DFT results

rev-vdW-DF2 gives solid C4H11ClGe (SMILES [CH3][Ge]([CH3])([CH3])[CH2]Cl) (molecular crystal, space group Pna21, 4 formula units per primitive cell, hypothetical packing copied from the Si analogue) an average length of the Ge–C bonds of 1.966 Å, a min. intermol. Cl-H dist. of 2.74 Å, an intermolecular d_min(H···H) of 2.30 Å and a min. intermol. C-H dist. of 2.92 Å.